Simulation summary

crystal; symmetry; case; functional; result
Ru3CoAl4; I4/mmm; (100) surface, 4.2 Å film; DFT-PBEsol; work function 4.71 eV
TaTi (100); No. 129; 14.7 Å film; hybrid DFT (HSE06); density of electronic states g(E) within roughly 0.2 eV on either side of the Fermi level 1.143 states/eV per atom
zinc gallium sulfide (ZnGa₂S₄); No. 111; Cd-on-Zn substitution (Cd_Zn), 1 in 4; DFT (r2SCAN); "cell length a 5.202 Å; lattice constant c 5.478 Å; ⟨d⟩ from the doped site to its 4 NNs 2.506 Å; per-atom volume change ΔV/V_0 2.244 %"
RhMnTiGe; -; (110) thin film, about 13 Å thick, with Pb for the outermost Ge; hybrid DFT (HSE06); maximum site-projected spin moment 4.117 μ_B